DFT results

Within DFT (PBEsol), a (110)-oriented surface of LiMgPdHg [F4̄3m, No. 216] (9.2 Å thick film) is found to have an electronic DOS in a window of about ±0.2 eV centered on the Fermi energy of 0.453 states/eV per atom. Within DFT (PBEsol), a (110)-oriented surface of RuIr [P4/mmm, No. 123] (11.4 Å thick film) is found to have an electronic DOS in a window of about ±0.2 eV centered on the Fermi energy of 1.183 states/eV per atom. A (010)-oriented surface of PtNiGeSi [Pmc2₁, No. 26] (18.0 Å thick film) was studied in DFT (LDA), where its electronic DOS in a window of about ±0.2 eV centered on the Fermi energy equals 0.410 states/eV per atom. A slab model of the (100) surface of BaMgGe (thickness t ≈ 12 Å) was studied in DFT (r2SCAN) (remark: doubtful), where its electronic DOS in a window of about ±0.2 eV centered on the Fermi energy equals 0.183 states/eV per atom. NiSi₂ [Fm3̄m, No. 225] was studied in DFT (PBE), where its electronic DOS in a window of about ±0.2 eV centered on the Fermi energy equals 0.293 states/eV per atom and its mean carrier speed at the Fermi energy equals 6.760 10⁵ m/s. A (110)-oriented surface of MoGeSi [I4mm, No. 107] (9.2 Å thick film) was studied in vdW-DF-C09, where its electronic DOS in a window of about ±0.2 eV centered on the Fermi energy equals 0.538 states/eV per atom. Within DFT (PBE), a (110)-oriented surface of CoNiSi₂ [Pmm2, No. 25] (6.6 Å thick film) is found to have an electronic DOS in a window of about ±0.2 eV centered on the Fermi energy of 0.649 states/eV per atom, a spin polarisation near the Fermi level of -1.05 % and a largest single-site spin moment (m_max) of 0.075 μ_B. Within PW91, hcp Tc [P63/mmc] is found to have an electronic DOS in a window of about ±0.2 eV centered on the Fermi energy of 1.013 states/eV per atom. The (001) surface of In2B [Pnnm] (5.7 Å film) was studied in DFT (PBE), where its electronic DOS in a window of about ±0.2 eV centered on the Fermi energy equals 0.355 states/eV per atom. Within DFT (PBE), a (110)-oriented surface of body-centered cubic V (10.6 Å thick film) is found to have an electronic DOS in a window of about ±0.2 eV centered on the Fermi energy of 1.685 states/eV per atom. PdNi₂ [P3̄m1, No. 164] was studied in DFT (PBEsol), where its electronic DOS in a window of about ±0.2 eV centered on the Fermi energy equals 1.659 states/eV per atom, its mean carrier speed at the Fermi energy equals 2.596 10⁵ m/s, its spin polarisation near the Fermi level equals -77.39 %, its largest single-site spin moment (m_max) equals 0.781 μ_B, its arithmetic mean of the Voigt and Reuss shear moduli equals 87.74 GPa and its E_Hill equals 231.0 GPa. A (100)-oriented surface of CoNi₂Si₆ [Immm, No. 71] (3.8 Å thick film) was studied in r2SCAN+rVV10 (remark: doubtful), where its electronic DOS in a window of about ±0.2 eV centered on the Fermi energy equals 0.286 states/eV per atom. Within DFT (r2SCAN), a (010)-oriented surface of Ti₄CN₃ [C2/m, No. 12] (6.0 Å thick film) is found to have an electronic DOS in a window of about ±0.2 eV centered on the Fermi energy of 0.498 states/eV per atom. Within PW91, the (10-10) surface of AuFeTe2 [P-3m1] (14.3 Å film) (remark: doubtful) is found to have an electronic DOS in a window of about ±0.2 eV centered on the Fermi energy of 1.021 states/eV per atom. Within DFT (PBEsol), a (100)-oriented surface of ordered Ni₂Ge₀.₅Si₀.₅ [Pmn2₁, No. 31] (5.6 Å thick film) is found to have an electronic DOS in a window of about ±0.2 eV centered on the Fermi energy of 0.661 states/eV per atom. A (110)-oriented surface of Li₂AgCd [F4̄3m, No. 216] (9.1 Å thick film) was studied in DFT (PBEsol), where its electronic DOS in a window of about ±0.2 eV centered on the Fermi energy equals 0.533 states/eV per atom. A (110)-oriented surface of fcc Ca [Fm3̄m, No. 225] (13.5 Å thick film) was studied in PBE+D3(BJ), where its electronic DOS in a window of about ±0.2 eV centered on the Fermi energy equals 1.381 states/eV per atom. A (001)-oriented surface of MnFe₂CoNi₂ [P2/m, No. 10] (6.1 Å thick film) was studied in DFT (PBE), where its electronic DOS in a window of about ±0.2 eV centered on the Fermi energy equals 0.732 states/eV per atom and its largest single-site spin moment (m_max) equals 3.114 μ_B. A sheet of ReSTe [R3m] (1 layer) was studied in DFT (PBEsol), where its electronic DOS in a window of about ±0.2 eV centered on the Fermi energy equals 0.749 states/eV per atom. A (101̄0)-oriented surface of ZrTi₂N₃ [P3̄m1, No. 164] (10.6 Å thick film) was studied in DFT (PBE), where its electronic DOS in a window of about ±0.2 eV centered on the Fermi energy equals 0.472 states/eV per atom. Within DFT (PBE), a (110)-oriented surface of Ag [Fm3̄m, No. 225] (13.2 Å thick film) is found to have an electronic DOS in a window of about ±0.2 eV centered on the Fermi energy of 0.281 states/eV per atom. A (0001)-oriented surface of hexagonal close-packed Pb (17.5 Å thick film) was studied in DFT (PBEsol), where its electronic DOS in a window of about ±0.2 eV centered on the Fermi energy equals 0.514 states/eV per atom. A slab model of the (001) surface of Ta₃Ge₂Si₄ (approximately 13 Å in thickness, {0001}-oriented with respect to the parent hexagonal axes) was studied in DFT (PBE), where its electronic DOS in a window of about ±0.2 eV centered on the Fermi energy equals 0.614 states/eV per atom. Within DFT (LDA), HfVTe₄ [P2/m, No. 10] is found to have an electronic DOS in a window of about ±0.2 eV centered on the Fermi energy of 0.613 states/eV per atom, a spin polarisation near the Fermi level of 63.59 % and a largest single-site spin moment (m_max) of 1.300 μ_B. Within rVV10, a two-dimensional crystal of TiS₂ [P3̄m1, No. 164] (thickness of 3 layers) (remark: doubtful) is found to have an electronic DOS in a window of about ±0.2 eV centered on the Fermi energy of 0.143 states/eV per atom. Within DFT (PBEsol), the (101) surface of YB2C2 [P4/mbm] (10.2 Å film) is found to have an electronic DOS in a window of about ±0.2 eV centered on the Fermi energy of 0.211 states/eV per atom. Within rSCAN, a (001)-oriented surface of LiZn [Fd3̄m, No. 227] (4.5 Å thick film) is found to have an electronic DOS in a window of about ±0.2 eV centered on the Fermi energy of 0.383 states/eV per atom. Within DFT (PBEsol), a (100)-oriented surface of TiW₄ [C2/m, No. 12] (19.2 Å thick film) is found to have an electronic DOS in a window of about ±0.2 eV centered on the Fermi energy of 0.735 states/eV per atom. A (110)-oriented surface of rocksalt ZrC (6.7 Å thick film) was studied in DFT (PBE), where its electronic DOS in a window of about ±0.2 eV centered on the Fermi energy equals 0.280 states/eV per atom. Within r2SCAN+D3(BJ), a two-dimensional crystal of VSnSe₄ [P2/m, No. 10] (thickness of 2 layers) is found to have an electronic DOS in a window of about ±0.2 eV centered on the Fermi energy of 0.397 states/eV per atom, a spin polarisation near the Fermi level of 58.60 % and a largest single-site spin moment (m_max) of 1.402 μ_B. Within rev-vdW-DF2, a two-dimensional crystal of FeCoTe₂ [P4̄m2, No. 115] (1-layer slab) (remark: doubtful) is found to have an electronic DOS in a window of about ±0.2 eV centered on the Fermi energy of 0.639 states/eV per atom. Within WC+SOC, a (001)-oriented surface of NaCl-type HfC (7.0 Å thick film) is found to have an electronic DOS in a window of about ±0.2 eV centered on the Fermi energy of 0.189 states/eV per atom.